DFT results

[WC] MoReS₄ [Cm], 2D form, 1 monolayer: average DOS within approximately ±0.2 eV of the Fermi level = 0.501 states/eV per atom
[WC] selenium monosulfide (SeS) [P4/mmm]: average DOS within approximately ±0.2 eV of the Fermi level = 0.478 states/eV per atom, Fermi velocity averaged over the Fermi surface = 14.57 10⁵ m/s
[DFT (PBE)] CoFe(112̄0) slab [P6̄m2], 7.4 Å thick film (remark: doubtful): average DOS within approximately ±0.2 eV of the Fermi level = 2.590 states/eV per atom
[DFT (PBE)] AgCd, (112̄0)-oriented film, roughly 8 angstroms thick (remark: doubtful): average DOS within approximately ±0.2 eV of the Fermi level = 0.430 states/eV per atom